Computed values

[vdW-DF3-opt1] ordered PtS₀.₅Te₁.₅, neutral vacant Pt site (next to 1 S and 5 Te) in a sheet, 36-atom cell, from the pure elements (remark: doubtful: it includes the strain energy of another functional's geometry): E_f = 2.27 eV
[LAK] ordered Hf₀.₅Zr₀.₅Zn₂ [F4̄3m, No. 216], neutral vacant Zn site, 24-atom cell, from the pure elements (remark: doubtful: it includes the strain energy of another functional's geometry): E_f = 1.73 eV